formula & functional & remark & result \\
\hline
cubic Rb$_2$O (111) with an orthorhombic RuAl$_2$ (001) overlayer & r2SCAN+rVV10 & - & interface separation energy 0.56 J/m^2; minimum atom–atom distance between film and substrate 3.39 Å; interface dipole 2.98 eV \\
tetragonal RbN$_3$ (101) with an orthorhombic Ca$_2$Sn (101) overlayer & r2SCAN+rVV10 & - & interface separation energy 0.56 J/m^2; minimum atom–atom distance between film and substrate 2.44 Å; interface dipole 2.34 eV \\
YRh/diamond (001) interface & r2SCAN meta-GGA & - & energy per unit interface area 2.82 J/m^2 \\
tetragonal TlInSe$_2$ (110)/tetragonal ZrSiO$_4$ (100) stack & r2SCAN+rVV10 with HSE06 band edges & - & valence band offset ΔE$_v$ (positive if lower in ZrSiO$_4$) 4.47 eV \\
PdSe$_2$/PtSSe vdW heterojunction & r2SCAN+rVV10 with HSE06 band edges & this method failed a lab check: barrier for holes & valence band offset ΔE$_v$ (positive if lower in PdSe$_2$) -0.034 eV \\
ErGa$_3$/AlGaN$_2$ (000$\bar{1}$) interface & r2SCAN with HSE06 band edges & this method failed its lab check; 4f levels left out & electron injection barrier 2.30 eV; hole injection barrier 1.89 eV \\
MgTiO$_3$ (10$\bar{1}$4) covered by Pt (111) & r2SCAN+rVV10 with HSE06 band edges & - & electron injection barrier 1.90 eV \\
Cmcm CrB(010) on Pna21 ZnCl2(010) & r2SCAN+rVV10 & this method failed a lab check: work of separation & interface separation energy 1.37 J/m^2 \\